Calculated properties

With r2SCAN+rVV10, we obtain for RuAu2Te3 in #15 (no spin) a D_calc of 10.70 g/cm^3, an E_coh of 3.80 eV atom⁻¹ and a Fermi-level density of states of 0.237 per eV per atom.
With DFT-r2SCAN, we obtain for PtCs2I4Cl2 in #12 a D_calc of 4.83 g/cm^3, an energy above the convex hull of competing phases of 51 meV atom⁻¹ and an E_coh of 2.74 eV atom⁻¹.
Calculations on ordered TlSbTe0.25S1.75 in #1 with vdW-DF-cx yield a D_calc of 6.35 g/cm^3 and an energy above the convex hull of competing phases of 40 meV atom⁻¹.
With r2SCAN+U, we obtain for Al3Cu5Cs4F24 in #12 a D_calc of 4.42 g/cm^3.
With r2SCAN+rVV10, we obtain for SiTe3 in #76 a D_calc of 5.17 g/cm^3, an energy above the convex hull of competing phases of -4 meV atom⁻¹ and an E_coh of 3.15 eV atom⁻¹.
Experimentally, MnTiO3 (R3c) has a density of 4.68 g/cm³ (LiNbO3 structure (MnTiO3-II)). With r2SCAN+U, we obtain for MnTiO3 in R3c a D_calc of 4.65 g/cm^3 and an energy above the convex hull of competing phases of 37 meV atom⁻¹.
Calculations on K2GeSi in P23 with DFT-r2SCAN yield a D_calc of 2.33 g/cm^3, an energy above the convex hull of competing phases of 5 meV atom⁻¹ and an E_coh of 2.78 eV atom⁻¹.
With DFT-r2SCAN, we obtain for ordered NiGe0.5Si0.5 in #11 a D_calc of 7.18 g/cm^3, an energy above the convex hull of competing phases of 33 meV atom⁻¹, an E_coh of 4.83 eV atom⁻¹ and a Fermi-level density of states of 0.27 per eV per atom.
Calculations on Sr5P2O2 in #139 with DFT-r2SCAN yield a D_calc of 3.87 g/cm^3, an energy above the convex hull of competing phases of 105 meV atom⁻¹ and an E_coh of 4.32 eV atom⁻¹.
With DFT-r2SCAN, we obtain for Co3B2 in #65 a D_calc of 7.73 g/cm^3, an energy above the convex hull of competing phases of 153 meV atom⁻¹, an E_coh of 5.39 eV atom⁻¹ and a Fermi-level density of states of 0.52 per eV per atom.
Calculations on Au2Ba2Ge15 in #82 with DFT-r2SCAN yield a D_calc of 6.04 g/cm^3, an E_coh of 3.79 eV atom⁻¹ and a Fermi-level density of states of 0.30 per eV per atom.
With r2SCAN+rVV10, we obtain for ZrPb2O4 in #135 (no spin) a D_calc of 7.56 g/cm^3 and an E_coh of 5.69 eV atom⁻¹.